Calculated properties

HSE06 gives ordered ZnSe$_{0.5}$S$_{0.5}$ (space group P$\bar{4}$m2) a calculated energy gap of 2.8 eV.
r²SCAN predicts that Fe$_8$Ga (space group I4/mmm) has a saturation magnetization of 2.26 T and a spin polarization at the Fermi level of -41 %.